crystal; symmetry; case; functional; remark; surface energy γ [J m-2]
LaPt2GeSi; Pmm2; (010) surface, 10.8 Å film; PET-OMat-S (machine-learned potential); -; 0.91
C40 VSi2; P6_422, No. 181; (0001) face, 12.6 Å thick film; CHGNet 0.3.0 (machine-learned potential); -; 0.83
HfTi4N5; Immm; (001) surface, 22.7 Å film; r²SCAN+rVV10; doubtful: it includes the strain energy of another functional's geometry; 3.24
Cu2O; Pn-3m; (111) surface, 5.0 Å film; vdW-DF-cx; doubtful: it includes the strain energy of another functional's geometry; 1.06